Simulation summary

At the DFT-r2SCAN level, GaAs (F-43m) with Ge replacing 3.7% of the As atoms (8.1×10²⁰ cm⁻³) (neutral dopants on a regular lattice, r2SCAN cell of the dopant-free crystal, SOC off) (remark: not checked against measurements) shows a Fermi level position below the valence band maximum of the undoped host at the same hole concentration with a jellium background of 0.251 eV.
At the DFT-r2SCAN level, InP (F-43m) with Cd replacing 3.12% of the In atoms (6.1×10²⁰ cm⁻³) (periodically repeated neutral impurity, at the pure host's r2SCAN+rVV10 lattice constants, SOC not included) (remark: not checked against measurements) shows a Fermi level position below the valence band maximum of 0.167 eV and a conduction band minimum relative to the Fermi level of 1.225 eV.